First-principles data

## amorphous SiO2 with 4.1 OH per nm², (ethylcyclopentadienyl)(pyrrolyl)ruthenium adsorbed on a full inhibitor layer of acetic acid (bound by AcOH + OH* → C2H3O2* + H2O; 3.4 per nm²), 1.45 nm² cell
ωB97M-V//r2SCAN+rVV10 results
remark: not checked against measurements; one patch of a glass that a learned potential made; the slab has a lower form
molecular ΔE_ads (negative for binding): -0.86 eV